Computed values

Ir(CH2CHCH2)3* + H* → Ir(CH2CHCH2)2* + CH3CHCH2* on IrAl(110) (Al/Ir termination); harmonic transition-state theory on RPBE//rev-vdW-DF2 (remark: a bond is so stretched that an adsorbate may be little more than its pieces; only an estimate, as no saddle converged); log10 of the reverse reaction rate per site in s⁻¹ at unit coverages and 300 °C -10.6
the reaction CO2* → CO* + O* on Ru(10-15) precovered with 8.9 O per nm², 1.35 nm² cell; harmonic transition-state theory on r2SCAN+rVV10//rev-vdW-DF2 (remark: the same calculation in rev-vdW-DF2 missed its lab check on clean surfaces' barriers; the layer rearranges into a higher form than its reference, and a lower one may exist; the barrier may be too high, as the path starts above the reactants' lowest state; the search may have missed a lower arrangement of the layer); log10 of the reverse reaction rate per site in s⁻¹ at unit coverages and 300 °C 5.0